Simulation summary

Formula, Symmetry, Case, Functional, Remark, Result
monoclinic HfO2, P21/c, "Li on Hf's site, net spin 0 μB at charge -1 and 1 μB at charge -2, in a metastable form at charge -2", DFT-r2SCAN, one charge is never the lowest (negative U); from an extrapolated curve; such values missed their lab check, Franck–Condon relaxation energy in charge state -1 after a vertical transition from charge state -2 2.18 eV
wurtzite GaN, -, "substitutional Ag on the Ga site, μ_tot(q = 0) = 2 μB, μ_tot(q = -1) = 1 μB", DFT-r2SCAN, such values missed their lab check, "Franck–Condon relaxation energy in charge state 0 after a vertical transition from charge state -1 0.33 eV; electron–phonon coupling strength (Huang–Rhys factor) in charge state 0, from the geometry of charge state -1 7.8; energy of the effective phonon mode at charge 0, 1D configuration coordinate for the 0/-1 transition 30 meV; Franck–Condon relaxation energy in charge state -1 after a vertical transition from charge state 0 0.36 eV; electron–phonon coupling strength (Huang–Rhys factor) in charge state -1, from the geometry of charge state 0 8.3; energy of the effective phonon mode at charge -1, 1D configuration coordinate for the 0/-1 transition 32 meV"